Simulation summary

Formula; Space group; Functional; λ at the reflectance dip [nm]; R at the reflectance dip [%]
IrZn2Ga; P63/mmc; r2SCAN meta-GGA; 670; 39